Computed values

At the PET-OMat-S (machine-learned potential) level, Hf substituting for Sb (next to 6 Te) in GeSb4STe6 (P-3m1) (1 in 12) (remark: doubtful: it includes the strain energy of another functional's geometry) shows a ΔE_sub of -1.59 eV.
According to PBEsol+U, trigonal GdH3 has a near-Fermi-level density of states (DOS, window half-width ≈ 0.4 eV) of 0.017 states/eV per atom and a maximum site-projected spin moment of 6.861 μB.
According to r2SCAN+D3(BJ), Cu2CdGeSSe3(010) (Cm) (16.0 Å thick film) has a calculated Eg^dir of 0.816 eV.
According to PET-OMat-S (machine-learned potential), SrIr2As2 (I4/mmm) has a lowest zone-center optical phonon frequency (negative if imaginary) of 83.21 cm-1.
According to HSE06, Ba2SrPt7B2 (C2/m) has a near-Fermi-level density of states (DOS, window half-width ≈ 0.4 eV) of 0.185 states/eV per atom.
According to HSE06, KIrS2 (R3m) has a calculated Eg of 2.31 eV.
At the LDA level, Zr incorporated on the Ta sublattice (ZrTa) in TaP (I41md) (1-in-18 replacement) (remark: doubtful: it includes the strain energy of another functional's geometry) shows a ΔE_sub of -0.43 eV.
At the PBEsol level, a neutral Cu-site vacancy (VCu) in Nb2CuSn (P4/mmm) (32-atom supercell, elemental reference states) shows a defect formation energy of 1.71 eV.